{"formula": "amorphous In-Ga mixed oxide with a molar In-to-Ga ratio of 2:1", "case": "O atom (bonded to 2 In and 2 Ga; 3.68 Å from the defect) at an O vacancy holding two H (charge +2; as one H on metal and a hydroxyl; the missing O was bonded to 3 In and 1 Ga; nearest metals In at 2.1 Å, Ga at 2.1 Å, In at 2.4 Å, In at 2.6 Å and In at 3.3 Å)", "xc": "LAK on r2SCAN geometries", "remark": "such values missed their lab check; a learned potential made the glass", "quadrupole coupling C_Q of ¹⁷O [MHz]": 3.18}
{"formula": "amorphous InGaZnO₄ with a low mass density of 4.75 g cm⁻³", "case": "O atom (bonded to 2 In and 2 Zn at 1.99 to 2.32 Å), quenched, defect-free, sample ID 8", "xc": "r2SCAN", "remark": "such values missed their lab check; a learned potential made the glass", "quadrupole coupling C_Q of ¹⁷O [MHz]": 3.38, "field-gradient asymmetry η": 0.64}
{"formula": "amorphous Ga-Zn mixed oxide with a molar Ga-to-Zn ratio of 1:1", "case": "O atom (bonded to 2 Ga and 1 Zn at 1.83 to 2.00 Å) (the lower in coupling of 2 such), quenched, defect-free, sample ID 1", "xc": "r2SCAN", "remark": "such values missed their lab check; a learned potential made the glass", "quadrupole coupling C_Q of ¹⁷O [MHz]": 5.18, "field-gradient asymmetry η": 0.53}
{"formula": "amorphous multicomponent oxide with In, Ga and Zn cations in a mole ratio of 1:3:6", "case": "O atom (neighbours Ga at 1.91 Å (which has 3 O), Ga at 1.94 Å (4 O), Zn at 2.02 Å (4 O), Zn at 2.04 Å (5 O); 2.7 Å from the defect) at interstitial H (charge -1; as H on metal; nearest metals Ga at 1.6 Å, In at 2.4 Å, Zn at 2.9 Å, Ga at 2.9 Å and Ga at 3.0 Å)", "xc": "r2SCAN", "remark": "such values missed their lab check; a learned potential made the glass; usually not the lowest form at this charge", "quadrupole coupling C_Q of ¹⁷O [MHz]": -2.31, "field-gradient asymmetry η": 0.29}
{"formula": "amorphous multicomponent oxide with In, Ga and Zn cations in a mole ratio of 5:1:6", "case": "O atom (bonded to 1 In and 3 Zn; 3.33 Å from the defect) at an O vacancy (charge 0; the missing O was bonded to 2 In, 1 Ga and 1 Zn; nearest metals Ga at 1.6 Å, In at 1.8 Å, Zn at 2.3 Å, In at 2.7 Å and In at 3.5 Å)", "xc": "LAK on r2SCAN geometries", "remark": "such values missed their lab check; a learned potential made the glass", "quadrupole coupling C_Q of ¹⁷O [MHz]": 2.28}
{"formula": "amorphous multicomponent oxide with In, Ga and Zn cations in a mole ratio of 1:2:1", "case": "O atom (bonded to 1 In, 1 Ga and 1 Zn; 3.69 Å from the defect) at interstitial H (charge -1; as H on metal; nearest metals Zn at 1.7 Å, In at 2.0 Å, In at 2.6 Å, Zn at 3.0 Å and Ga at 3.1 Å)", "xc": "r2SCAN", "remark": "such values missed their lab check; a learned potential made the glass; usually not the lowest form at this charge", "quadrupole coupling C_Q of ¹⁷O [MHz]": 4.78, "field-gradient asymmetry η": 0.61}
{"formula": "amorphous In₂O₃", "case": "O atom (bonded to 4 In at 2.07 to 2.26 Å), quenched, defect-free, sample ID 4", "xc": "LAK on r2SCAN geometries", "remark": "such values missed their lab check; a learned potential made the glass", "quadrupole coupling C_Q of ¹⁷O [MHz]": -1.78}
{"formula": "amorphous multicomponent oxide with In, Ga and Zn cations in a mole ratio of 3:1:2", "case": "O atom (bonded to 3 In and 1 Zn at 1.99 to 2.31 Å), quenched, defect-free, sample ID 1", "xc": "r2SCAN", "remark": "such values missed their lab check; a learned potential made the glass", "quadrupole coupling C_Q of ¹⁷O [MHz]": -1.43, "field-gradient asymmetry η": 0.73}
{"formula": "amorphous multicomponent oxide with In, Ga and Zn cations in a mole ratio of 4:2:3", "case": "O atom (bonded to 2 In and 1 Ga; 3.35 Å from the defect) at an O vacancy (charge +2; the missing O was bonded to 4 In; nearest metals In at 2.3 Å, In at 2.3 Å, In at 2.6 Å, In at 2.6 Å and In at 3.3 Å)", "xc": "HSE06 on r2SCAN geometries", "remark": "such values missed their lab check; a learned potential made the glass", "quadrupole coupling C_Q of ¹⁷O [MHz]": 4.94}
{"formula": "amorphous multicomponent oxide with In, Ga and Zn cations in a mole ratio of 10:1:1", "case": "O atom (bonded to 3 In and 1 Zn; 3.96 Å from the defect) at an O vacancy holding one H (charge +1; as H on metal; the missing O was bonded to 3 In; nearest metals In at 2.1 Å, In at 2.3 Å, In at 2.4 Å, In at 2.9 Å and Zn at 3.2 Å)", "xc": "r2SCAN", "remark": "such values missed their lab check; a learned potential made the glass", "quadrupole coupling C_Q of ¹⁷O [MHz]": 2.52, "field-gradient asymmetry η": 0.42}
{"formula": "amorphous multicomponent oxide with In, Ga and Zn cations in a mole ratio of 5:1:3", "case": "O atom (bonded to 2 In and 1 Ga; to 2 In, 1 Ga and 1 Zn without the defect; 3.02 Å from the defect) at interstitial H (charge +1; as a hydroxyl; nearest metals Zn at 2.6 Å, In at 2.8 Å, Zn at 2.8 Å, In at 2.9 Å and Ga at 3.0 Å)", "xc": "HSE06 on r2SCAN geometries", "remark": "such values missed their lab check; a learned potential made the glass; includes a lasting rearrangement of the glass", "quadrupole coupling C_Q of ¹⁷O [MHz]": 3.47}
{"formula": "amorphous In-Zn mixed oxide with a molar In-to-Zn ratio of 1:1", "case": "O atom (bonded to 3 In and 1 Zn; to 2 In and 2 Zn without the defect; 2.53 Å from the defect) at interstitial H (charge -1; as H on metal; nearest metals Zn at 1.6 Å, In at 1.9 Å, Zn at 2.4 Å, Zn at 2.7 Å and In at 2.8 Å)", "xc": "r2SCAN", "remark": "such values missed their lab check; a learned potential made the glass; usually not the lowest form at this charge", "quadrupole coupling C_Q of ¹⁷O [MHz]": -2.98, "field-gradient asymmetry η": 0.79}
{"formula": "amorphous multicomponent oxide with In, Ga and Zn cations in a mole ratio of 2:1:3", "case": "O atom (bonded to 2 In, 1 Ga and 1 Zn; 3.18 Å from the defect) at interstitial H (charge -1; as H on metal; nearest metals In at 1.7 Å, Ga at 2.6 Å, Zn at 2.7 Å, Ga at 2.8 Å and Zn at 3.1 Å)", "xc": "r2SCAN", "remark": "such values missed their lab check; a learned potential made the glass; usually not the lowest form at this charge; includes a lasting rearrangement of the glass", "quadrupole coupling C_Q of ¹⁷O [MHz]": -2.48, "field-gradient asymmetry η": 0.80}
{"formula": "amorphous multicomponent oxide with In, Ga and Zn cations in a mole ratio of 2:1:2", "case": "O atom (bonded to 2 In, 1 Ga and 1 Zn at 1.86 to 2.49 Å), quenched, defect-free, sample ID 3", "xc": "LAK on r2SCAN geometries", "remark": "such values missed their lab check; a learned potential made the glass", "quadrupole coupling C_Q of ¹⁷O [MHz]": 2.94}
{"formula": "amorphous In-Ga-Zn oxide (In:Ga:Zn = 2:1:1)", "case": "O atom (bonded to 3 In and 1 Ga; 2.41 Å from the defect) at interstitial H (charge -1; as a hydroxyl; nearest metals Zn at 2.5 Å, Zn at 2.6 Å, Ga at 2.7 Å, In at 2.8 Å and Ga at 3.0 Å)", "xc": "HSE06 on r2SCAN geometries", "remark": "such values missed their lab check; a learned potential made the glass; the structure isn't a minimum in HSE06; metals trap two of the electrons, and in HSE06 such forms are almost never as stable as charge +1; includes a lasting rearrangement of the glass", "quadrupole coupling C_Q of ¹⁷O [MHz]": -4.64}